DFT results

compound; system; functional; remark; shortest non-bonded adsorbate Cl to surface O distance [angstrom]; largest Cl-Cl bond length change, adsorbed minus free molecule [angstrom]
β-phase Si3N4(0001) with 6.0 OH and 6.0 NH per square nanometre and Cl2 adsorbed on it; coverage 0.67 per nm², intact; r²SCAN+rVV10; the surface is metastable, as it has a lower form; 2.76; 0.011